Computed values

[ωB97X-D3(BJ)] the reactant complex of the gas-phase reaction HfCl4 + Si(NH2)(OSiH3)3 → Hf(NHSi(OSiH3)3)Cl3 + HCl, singlet; second reactant: a molecular model of an amino group on oxide; surface modeled: silicon oxynitride: distance between the Hf and Cl atoms whose bond is broken in the reaction = 2.42 angstrom, MBO of the Hf–Cl bond that breaks in the reaction = 0.94, distance between the H and N atoms whose bond is broken in the reaction = 1.01 angstrom, MBO of the H–N bond that breaks in the reaction = 0.90, Hf-N bond distance (bond that forms during the reaction) = 2.37 angstrom, Hf–N Mayer BO (bond made in the reaction) = 0.45
[r2SCAN-D4//ωB97X-D3(BJ)] gas-phase EI fragmentation pathway AsH(NH2) + e⁻ → [AsH]⁺ + NH2 + 2e⁻ (remark: not checked against measurements): thermochemical threshold at 0 K = 12.45 eV
[r2SCAN+rVV10//rev-vdW-DF2] the reaction MoO2F* → MoOF* + O* on Mo(111) (remark: the same calculation in rev-vdW-DF2 missed its lab check): barrier height from the adsorbed reactant to the transition state = 1.16 eV
[PBEsol on HSE06+D3(BJ) geometries] amorphous Al2O3/monolayer MoS2 stack, O dangling bond (backed by one Al) (charge +1; 0.2 Å into the amorphous Al2O3 from the interface; nearest its centre are O at 0.0 Å, S at 1.5 Å and Al at 1.9 Å) in a stack (remark: atoms' shifts narrowly missed their lab check; one small model of the interface; atoms move off their sites): initial-state S 2p XPS shift produced by the defect at a single atomic site 3.3 Å from its center = 0.30 eV, initial-state S 2p XPS shift produced by the defect at a single atomic site 3.4 Å from its center = 0.44 eV, initial-state O 1s XPS shift produced by the defect at a single atomic site 3.4 Å from its center = 0.21 eV, initial-state Mo 3d XPS shift produced by the defect at a single atomic site 3.4 Å from its center = 0.31 eV, initial-state S 2p XPS shift produced by the defect at a single atomic site 3.5 Å from its center = 0.23 eV, initial-state Al 2p XPS shift produced by the defect at a single atomic site 3.5 Å from its center = 0.22 eV
[scalar-relativistic r2SCAN] free pair of neutral potassium and platinum atoms, lowest-energy spin-unrestricted solution found: number of excess majority-spin electrons at a distance of 2.2 Å = 1
[harmonic transition-state theory on rev-vdW-DF2] SiH3Cl* → SiH3* + Cl* on the Si-terminated C54-TiSi2(111) surface (remark: this method missed its lab check on barriers): log10 of the reverse rate coefficient in s⁻¹ per surface site at 300 °C, for unit coverages of the reacting species = 7.1, log10 of the reactive sticking coefficient at 300 °C = -3.4
[DLPNO-CCSD(T)/CBS//B3LYP-D4 plus ωB97M-V/SMD solvation] Si–N bond cleavage by F⁻ in the silicon nitride cluster model SiF3-NHSiH3 in aqueous solution, associative pathway, 3 additional explicit waters, etchant concentration 1 mol/L (remark: this method missed its lab check): ΔG_RC relative to isolated reactants (T = 25 °C) = 22.5 kJ/mol, relative Gibbs energy of intermediate 1 (adduct, 25 °C, separated reactants = 0) = -28.8 kJ/mol, ΔG of TS2 vs. separated reactants (Si–O formation, 25 °C) = 7.8 kJ/mol, ΔG(IM2) relative to isolated reactants (adduct, T = 25 °C) = 6.5 kJ/mol, Gibbs energy ΔG of transition state 3 (involving 2 hydrogen transfers) at 25 °C referenced to the reactants at infinite separation = 29.3 kJ/mol, ΔG(INT3, adduct) vs. separated reactants at 25 °C = -43.7 kJ/mol
[r2SCAN with half a core hole] glassy InGaZnO4, O atom (neighbours Ga at 1.80 Å (which has 4 O), Ga at 1.88 Å (5 O), Zn at 1.92 Å (5 O)), quenched structure 1, no defects, broadening of 1 eV, energy axis shifted so the ZnO peak matches experiment (remark: such values missed their lab check; a learned potential made the glass): rising-edge energy at 0.25 Mb in the O K-edge absorption spectrum = 532.89 eV, O K-edge XAS intensity-weighted average energy (IWAE, 528–548 eV) = 539.44 eV, 1st peak energy in O K-XANES (of 3 peaks) = 534.7 eV, position of the 2nd of 3 oxygen K-edge absorption peaks = 537.9 eV, photon energy at the 3rd of 3 O K-edge absorption maxima = 540.2 eV
[hybrid DFT (HSE06)] wurtzite-structure GaN with 50% of its cation sites occupied by In, 0 GPa, Ga24In24N48 quasirandom supercell, single configuration (remark: not checked against measurements): a-axis length = 3.361 angstrom, lattice parameter c = 5.433 angstrom
[DFT (PBEsol)] nickel disilicide (NiSi2), close-packed B-type step (triangular microfacet) on the (111) surface, fluorite structure, unreconstructed, terrace ending in a whole Si-Ni-Si layer, one layer high, from the vicinal (553) surface with terraces 14.3 Å wide, second lowest-energy edge termination in PBEsol at midway chemical potentials, whose least coordinated atom is Ni with 4 neighbours, with 1 fewer Si atom per period than the crystal and its terraces would have (remark: the same calculation in r2SCAN+rVV10 missed its lab check): step formation energy per period at chemical potentials midway between the elemental limits = 857 meV, formation energy per unit length of step edge (chemical potentials centered between the pure-element bounds) = 224.9 meV/Å, nickel-rich step-edge formation energy per repeat (μ_Ni at its pure-element value) = 519 meV, silicon-rich step-edge formation energy per repeat (μ_Si at its pure-element value) = 1196 meV
[scalar-relativistic PBE0] free pair of neutral copper and osmium atoms, head-on approach along the lowest potential curve found, at the stated c.m. energy (remark: not checked against measurements): distance of closest approach r_0 at E = 300 eV = 0.866 angstrom, distance of closest approach r_0 at E = 1000 eV = 0.653 angstrom, distance of closest approach r_0 at E = 3000 eV = 0.4799 angstrom
[rev-vdW-DF2//r2SCAN+rVV10] clean ruthenium (0001) surface, reaction [C4H7O]* + Ru(chd)(CO)3 → [C4H7O]Ru(chd)(CO)2* + CO (Ru(chd)(CO)3 = tricarbonyl(1,3-cyclohexadiene)ruthenium) at a full inhibitor layer of butanal (bound by butanal → C4H7O* + ½ H2; 3.8 per nm²), in-plane cell area 1.57 nm² (remark: not checked against measurements; an unconfirmed saddle): transition-state energy referenced to the reactants at infinite separation = 1.99 eV, E_TS − E_IS, with the adsorbed state as initial state (IS) = 2.62 eV
[r2SCAN-D4//PBE0-D3(BJ)] gas-phase reaction Te(tBu)2 + H2O → Te(tBu)(OH) + isobutane (remark: not checked against measurements): ΔH_rxn at 298 K = 8.8 kJ/mol
[DFT (r2SCAN)] As substituting for Si at the (112)[1-10] symmetric tilt grain boundary in C11b MoSi2, most stable site, one solute atom per 0.82 nm²: solute-to-nearest-Si distance for the As solute = 2.37 angstrom, solute-to-nearest-Mo distance for the As solute = 2.45 angstrom, Bader charge on the As solute atom = -0.69 e, arsenic solute atomic volume from Voronoi analysis = 16.9 Å^3
[HSE06 ΔSCF on r2SCAN+rVV10 geometries] clean Ge(100)-p(2×2) with buckled dimers, C atom (in C9H24HfN3; bonded to 3 H and C; C-C 1.52 Å) of the adsorbed product of the step Hf(NEtMe)4 → Hf(NEtMe)3* + NEtMe*, θ = 0.78 nm⁻² (remark: its lab check passed, but had no case like this; the product may have lower forms): C 1s XPS peak position on a binding-energy scale zeroed at the adsorbate-free surface's vacuum level and calibrated with one measured line = 290.44 eV
[PBEsol at r2SCAN's lattice] 4H-SiC in P63mc, F on C's site, 4H polytype, charge +1, Cs symmetry: mean F–Si distance (defect F to 2 Si neighbours) = 1.809 angstrom
[DLPNO-CCSD(T)/CBS//B3LYP-D4 plus ωB97M-V/SMD solvation] process CH3C(O)OOH + GeH4 → CH3COOH + GeH3(OH) in the aqueous phase, 1 M undissociated species in pure water, implicit solvent only (remark: checked against only a few measurements): ΔG_rxn at 25 °C = -366.3 kJ/mol
[r2SCAN-D4/SMD//B3LYP-D4] cleavage of the Ge–H bond in the SiGe cluster model Ge(SiH3)(OH)2-H by aqueous F⁻, associative pathway, 3 additional explicit waters, etchant concentration 1 mol/L (remark: this method missed its lab check; in ωB97M-V/SMD it lies below a neighboring minimum, so is no barrier from that side): Gibbs energy ΔG of transition state 3 (hydrogen transfer step) with respect to infinitely separated reactants at 25 °C = 107.8 kJ/mol
[r2SCAN+rVV10] Hf(OiPr)4 adsorbed on Si(100)-(2×1), with one Cl on each dimer atom, molecular adsorption, coverage 0.42 nm⁻²: surface deformation energy = 0.01 eV, adsorbate distortion energy = 0.04 eV, interaction energy between the deformed adsorbate and the deformed surface = -0.87 eV, non-local van der Waals contribution to the adsorption energy = -0.62 eV
[TASK] an O vacancy near the interface of amorphous Al2O3 on amorphous InGaZnO4, 2.0 Å into the amorphous Al2O3 from interface 1, at a site bonded to 2 Al + 1 In (remark: one site in one model; a metastable level in HSE06; the same calculation in HSE06 missed its lab check): (+1/0) charge transition level above the a-InGaZnO4 VBM = 1.55 eV
[rev-vdW-DF2] reaction Co(iPr-amd)2* + H* → Co(iPr-amd)* + HiPr-amd* on Co(0001), HiPr-amd: N,N'-diisopropylacetamidine, iPr-amd: N,N'-diisopropylacetamidinate (remark: the saddle is only one stage's, and another may be higher; the barrier may be far too high, as the path may not begin at the reactant's lowest pose; DFT didn't follow the whole path): stretched Co-N bond length in the TS geometry (bond breaking) = 1.95 angstrom, TS N···H distance (bond formation) = 1.44 angstrom, magnitude of the imaginary frequency at the transition state in the rigid-slab approximation = 1077 cm-1, net adsorbate charge at the transition state from Bader analysis = -0.84 e, change in forward activation energy on including zero-point energy = -0.03 eV
[DD-RSH-CAM] cubic gallium(III) phosphide, tin replacing gallium (remark: a lower state may be missing; a further charge may be stable; this method missed its lab check): most positive stable charge state = 1 e
[transition-state theory on optB88-vdW//r2SCAN+rVV10] a-SiO2 slab with 4.1 surface OH per nm², H2O adsorbed on a full inhibitor layer of ethanol (bound by EtOH + OH* → C2H5O* + H2O; 3.4 per nm²), 1.45 nm² periodic slab, gas held at 10 Pa (remark: r2SCAN+rVV10 missed its lab check on layers' densities and losses; one patch of a glass that a learned potential made; the slab has a lower form): log10 of the fractional coverage of physisorbed or chemisorbed intact molecules in equilibrium with the gas at 250 °C, not counting reactions = -6.9
[RPA@PBEsol//r2SCAN+rVV10] hydroxylated (0001) surface of α-Al2O3, carrying 15.3 bridging OH per nm², with 5.8 HCl per nm² adsorbed, reaction HCl(g) → HCl(surface, split or whole), 1.37 nm² slab cell (remark: not checked against measurements): cumulative average reaction energy up to this coverage, starting from zero = -0.43 eV
[ωB97M-V/SMD//B3LYP-D4] Ga-As bond-breaking step in wet etching of GaAs (modeled by the Ga(OH)2(H2O)-AsH2 cluster) by liquid water, 1 further explicit water, in pure water, hydrolysis (remark: this method missed its lab check; the change with temperature is unreliable; the metal has fewer neighbors than in many solids, so may react far more easily than its film; the metal may hold too few waters; ωB97M-V's barriers on metals are below measured ones): Δ‡G at 80 °C (greatest increase from the reactants or any preceding local minimum) = 92.0 kJ/mol, log10 of the per-bond transition state theory rate in s⁻¹ at 80 °C in pure H2O = -0.7, Δ‡G at 160 °C (greatest increase from the reactants or any preceding local minimum) = 104.5 kJ/mol, log10 of the per-bond transition state theory rate in s⁻¹ at 160 °C in pure H2O = 0.4
[r2SCAN+rVV10] Al-doped α-PbO2-type TiO2 (2 Al_Ti + 1 V_O per 12 f.u.), one special quasirandom structure, stress-free, space group P1 (remark: not checked against measurements; the α-PbO2-type cell's phonons weren't tested): avg. bond distance for Ti = 1.932 angstrom, Ti effective coordination number = 5.4, avg. bond distance for Al = 1.850 angstrom, Al effective coordination number = 4.9
[ωB97M-V with measured sublimation enthalpies and rev-vdW-DF2's formation energy of the solid] the reaction 4 Al(C2H5)3(g) + 2 Ti(CH3)Cl3(g) → TiAl2(s) + 2 Al(C2H5)2Cl(g) + TiCl4(g) + 9 C2H2(g) + 14 H2(g) (remark: this method missed its lab check): enthalpy of reaction at 298 K = 23.04 eV
[optB88-vdW//rev-vdW-DF2] ZrSi2 in Cmcm, (111) surface, outer planes as cut: Si/Si2/Si/Zr at depths of 0.0/0.8/1.6/1.7 Å, axes: 3.7 × 14.8 × 3.7 Å (remark: not checked against measurements): workfunction = 4.94 eV; vs observed: ZrSi2 (Cmcm): work function 3.95 eV
[DFT (r2SCAN)] amorphous ternary oxide containing indium and zinc in a mole ratio of 1 to 1, O vacancy (charge +1; the missing O was bonded to 2 In and 3 Zn; nearest metals Zn at 1.9 Å, In at 2.2 Å, Zn at 2.4 Å, Zn at 2.6 Å and In at 2.6 Å) (remark: not checked against measurements; a learned potential made the glass; it may ionize in a larger cell; this form is never the stable one in HSE06): rms EPR linewidth ΔB_rms (whole pattern, In, Ga and H hyperfine structure) = 179.2 mT, rms width of the whole ESR spectrum from In, Ga and H hyperfine coupling with the dominant nucleus omitted = 17.5 mT, spin delocalization (participation ratio, fraction of the ~160-atom cell) = 0.085
[r2SCAN+rVV10] adsorbed N2H4 on a bare β-Ga2O3 (010) surface, molecular adsorption, coverage 0.73 nm⁻² (remark: the surface is metastable, as it has a lower form): E_ads (negative for stable adsorption) = -3.26 eV
[B2GP-PLYP-D3(BJ)//ωB97X-D3(BJ)] dissociation of CCl2BrI into CCl2I and Br in the gas phase (remark: not checked against measurements): dissociation energy at 0 K = 2.19 eV
[DD-RSH-CAM] 2H-tungsten diselenide, iodine replacing selenium (remark: a further charge may be stable; this method missed its lab check): most positive stable charge state = 1 e, lowest charge state that is stable = 0.00 e